DFT results

Task: estimate the PBE result for Cu2Li5C12 in P-6m2.
Answer: shear modulus μ 65 GPa and E 159 GPa